Calculations on LaIr6Sn4 in P-6m2 with DFT (r2SCAN) yield a resistivity times mean free path along worst axis of 32.7 ×10⁻¹⁶ Ω m².